Simulation summary

orthorhombic manganese iron boride MnFeB2(010) slab [Pmc2_1], film thickness 8.1 Å / MACE-MPA-0 (machine-learned potential) / surface energy: 2.8 J/m²
orthorhombic PdSeS(100) slab [Pca2_1], film thickness 8.5 Å / PET-MAD-S 1.6 (machine-learned potential) / surface energy: 0.7 J/m²
LiMgPtSn [F-43m], (110) surface, 6.8 Å film / PBEsol / surface energy: 1.0 J/m²
cubic PdZnAl intermetallic [F-43m], (110) surface plane, film thickness 8.3 Å / MACE-MPA-0 (machine-learned potential) / surface energy: 0.9 J/m²
monoclinic MgAl4 intermetallic [C2/m], (001) surface plane, film thickness 18.7 Å / AM05 (remark: doubtful: it includes the strain energy of another functional's geometry) / surface energy: 1.3 J/m²
MnFe5 [P2/m], (100) surface, 9.6 Å film / PBEsol (remark: doubtful) / surface energy: 3.1 J/m²
rhombohedral ordered In0.4Al0.6P0.6As0.4(11-20) slab [R3m], film thickness 4.0 Å / PBEsol / surface energy: 0.6 J/m²
rhombohedral zirconium niobium carbide ZrNbC2(11-20) slab [R-3m], film thickness 9.6 Å / PBE (remark: doubtful: it includes the strain energy of another functional's geometry) / surface energy: 3.1 J/m²
orthorhombic PtSi(001) slab, film thickness 11.9 Å / RPBE (remark: doubtful: it includes the strain energy of another functional's geometry) / surface energy: 1.3 J/m²
monoclinic CoNi4 intermetallic [C2/m], (001) surface plane, film thickness 10.5 Å / r²SCAN (remark: doubtful: it includes the strain energy of another functional's geometry) / surface energy: 2.6 J/m²
cubic GeSe2(110) slab [Pa-3], film thickness 7.2 Å / PBEsol / surface energy: 0.3 J/m²
tetragonal ordered Mg0.6Zn0.4O(110) slab [I4/mmm], film thickness 8.6 Å / r²SCAN (remark: doubtful: it includes the strain energy of another functional's geometry) / surface energy: 1.1 J/m²
Au3Cd2 [C2/m], (001) surface, 9.5 Å film / PW91 / surface energy: 1.0 J/m²
Zn2SSe [R3m], (11-20) surface, 5.8 Å film / PBEsol / surface energy: 0.5 J/m²
hexagonal CoAg intermetallic [P-6m2], (11-20) surface plane, film thickness 7.9 Å / EAM (force field) / surface energy: 1.2 J/m²
fcc Au(111) slab, film thickness 4.7 Å / PET-OMAD-S (machine-learned potential) / surface energy: 0.9 J/m² [experiment: Au (fcc, Fm-3m): mean surface energy 1.4 J/m² (solid surface tension)]
tetragonal ordered Ta0.5Nb0.5C(110) slab [P4/mmm], film thickness 6.6 Å / PET-MAD-S 1.6 (machine-learned potential) / surface energy: 1.6 J/m²
CoPtGeSi [P21], (100) surface, 9.6 Å film / PBEsol (remark: doubtful: it includes the strain energy of another functional's geometry) / surface energy: 1.0 J/m²
rhombohedral Au4Cu intermetallic [R-3m], (10-11) surface plane, film thickness 5.0 Å / r²SCAN (remark: doubtful: it includes the strain energy of another functional's geometry) / surface energy: 1.0 J/m² [experiment: Cu0.2Au0.8 (alloy): mean surface energy 1.14 J/m² (1123 K)]
orthorhombic SnPb2SeTe2(100) slab [Imm2], film thickness 6.7 Å / PET-OMat-S (machine-learned potential) / surface energy: 0.4 J/m²
zinc-blende InSb(110) slab [F-43m], film thickness 13.8 Å / vdW-DF-C09 / surface energy: 0.5 J/m²
rhombohedral barium nitride Ba2N(11-20) slab [R-3m], film thickness 9.9 Å / WC (remark: doubtful: it includes the strain energy of another functional's geometry) / surface energy: 0.3 J/m²
In3Al2As2Sb3 [R3m], (11-20) surface, 6.7 Å film / PBE / surface energy: 0.4 J/m²
orthorhombic niobium vanadium oxide NbVO5(100) slab [Pmn2_1], film thickness 7.4 Å / PBE / surface energy: 0.4 J/m²